Computed values

[the study of adsorption in BEEF-vdW (on RPBE's structures)] (0001)-oriented Al₄Co₅Ge₂ surface (P-3m1, trigonal), slab: large: BEEF-vdW ensemble standard deviation of the COOH adsorption energy = 0.25 eV, BEEF-vdW ensemble standard deviation of the HCOO adsorption energy = 0.25 eV, BEEF-vdW ensemble uncertainty in the adsorption energy difference between COOH and HCOO = 0.22 eV